[r2SCAN] S solute at the fcc Cu Σ5 (001) twist grain boundary, substituting for Cu 1.1 Å from the boundary plane, one solute atom per 0.64 nm² (remark: this method missed its lab check): segregation energy from a substitutional site in bulk Cu (negative if bound) = -0.70 eV
[r2SCAN] Re segregant at the Ti-terminated Cu(111)/TiN(111) coincidence interface, substituting for Cu 1.1 Å from the interface plane, one solute atom per 0.66 nm², matched at 4:3 surface cells, rotated by 30°, TiN strained by -2.4% and -2.4% (remark: not checked against measurements; an idealized interface, with no sites tried inside the TiN): segregation energy from a substitutional site in bulk Cu (negative if bound) = -1.09 eV